Calculated properties

- gaseous SnH2(OH)2⁻, doublet, anion of: dihydridodihydroxotin: ωB97X-D3(BJ) lowest Hirshfeld spin on a single terminal H at the Sn centre 0.03, maximum Hirshfeld spin population on a single terminal H atom bonded to the central Sn 0.18, min ρ<sub>spin</sub>(OH ligand, Hirshfeld) 0.01, highest hydroxo-ligand spin population (Hirshfeld) 0.19